Computed values

| Crystal | System | Theory | Remark | C_Q (e²qQ/h) of ¹⁷O [MHz] |
|---|---|---|---|---|
| amorphous InGaZnO4 of low density (4.75 g/cm³) | O atom (bonded to 1 In, 2 Ga and 1 Zn; 2.88 Å from the defect) at an O vacancy holding one H (charge +1; as H on metal; the missing O was bonded to 2 Ga and 1 Zn; nearest metals Zn at 2.0 Å, Ga at 2.5 Å, Ga at 3.3 Å, In at 3.6 Å and In at 3.7 Å) | HSE06 on r2SCAN geometries | such values missed their lab check; a learned potential made the glass; includes a lasting rearrangement of the glass | 1.23 |